DFT results

optB88-vdW//rev-vdW-DF2 predicts that the reaction Rh(acac)(CO)2* → Rh(CO)2* + acac* on Rh(211) precovered with 5.6 Al per nm² (1.78 nm² cell, acac: acetylacetonate) (remark: the same calculation in rev-vdW-DF2 missed its lab check on clean surfaces' barriers; it may split as it lands; the barrier may be too high, as the path starts above the reactants' lowest state; further bonds break past the saddle) has an E_a from the adsorbed reactant of 1.64 eV.
r2SCAN+rVV10//rev-vdW-DF2 predicts that the bond-breaking step (CH₃)₂NNH₂* → CH₃N(CH₂)NH₂* + hydrogen adatom on iridium (111) with a preadsorbed NH density of 7.8 nm⁻² (slab area 1.03 × 10⁻¹⁴ cm² per cell) (remark: the same calculation in rev-vdW-DF2 missed its lab check on clean surfaces' barriers; the layer has a lower arrangement that the search missed) has an E_a from the adsorbed reactant of 1.29 eV and an E_TS − E(gas-phase reactant) of 0.43 eV.